Simulation summary

DFT-LDA run on Zr3TiVAg (space group I4/mmm) (remark: doubtful: it includes the strain energy of another functional's geometry) finished: energy of mixing from Zr3Ti2Ag and Zr3V2Ag in the P4/mmm structure = 19.05 meV/atom